compound, case, theory, tin–oxygen separation along the bond to the leaving group [Å], imaginary-mode frequency νi (magnitude) [cm-1], forming Sn–F bond distance [Å], angle of the bond being formed to the leaving-group bond [deg]
the second transition state in the aqueous cleavage of the Sn-O bond of SnF3-OSn(OH)3 (a cluster model of SnO2) by HF2⁻, "3 further explicit waters, etchant at 1 mol/L, a path on which the metal first binds the new group; at this point: Sn-F forms, Sn-O breaks and H transfer", B3LYP-D4/C-PCM, 2.096, 192, 2.512, 67